Simulation summary

## SiO2 on fully strained Si0.5Ge0.5(001) (a∥ = a_Si), Si dangling bond (backed by two Si and one Ge, a model of the Pb1 centre) near the interface, 1.0 Å into the Si0.5Ge0.5 from interface 1, total charge 0, reaction: Si• + HCl → Si-Cl + H
r2SCAN + transition-state theory with a kT/h prefactor results
remark: one path at one site in one model; a route with other bond changes is lower; not checked against measurements
log10 of the zero-point-corrected forward rate per second (at 125 °C): -5.2
log10 of the zero-point-corrected forward rate per second (at 400 °C): 2.4
log10 of the zero-point-corrected reverse rate per second (at 125 °C): 9.3
log10 of the zero-point-corrected reverse rate per second (at 400 °C): 11.0

## amorphous InGaZnO4 with 6.9 OH per nm², Ga atom (bonded to 3 N, and to O of the surface) of intact adsorbed Ga(NMe2)3, coverage 0.86 per nm²
r2SCAN ΔSCF on r2SCAN+rVV10 geometries results
remark: not checked against measurements; one small patch, and a learned potential made the glass; the surface is metastable, as it has a lower form; a bond of the surface opens
core-level Ga 2p3/2 binding-energy shift (relative to Ga bonded to 3 N in gaseous Ga(NMe2)3): -0.63 eV
initial-state part of the Ga 2p3/2 shift (relative to Ga bonded to 3 N in gaseous Ga(NMe2)3): 0.16 eV
final-state (screening) part of the Ga 2p3/2 shift (relative to Ga bonded to 3 N in gaseous Ga(NMe2)3): -0.79 eV